Computed values

r2SCAN meta-GGA gives an O atom (bonded to 2 In, 1 Ga and 1 Zn; to 1 In, 1 Ga and 1 Zn without the defect; 3.67 Å from the defect) at interstitial H (charge +1; as a hydroxyl; nearest metals Ga at 2.5 Å, In at 2.7 Å, Zn at 2.8 Å, Ga at 3.1 Å and In at 3.1 Å) in a-InGaZnO (In:Ga:Zn = 3:2:1) (remark: such values missed their lab check; a learned potential made the glass; includes a lasting rearrangement of the glass) a quadrupole coupling C_Q of ¹⁷O of 1.98 MHz and a field-gradient asymmetry η of 0.58.